Calculated properties

DFT-LDA predicts that a (110)-oriented BaTiO$_3$/BaSnO$_3$ perovskite superlattice (period of 1 + 1 cation planes, relaxed to zero stress) (remark: not checked against measurements) has an energy with respect to 0.5 BaTiO$_3$ + 0.5 BaSnO$_3$ in their perovskite phases of -19.9 meV per formula unit.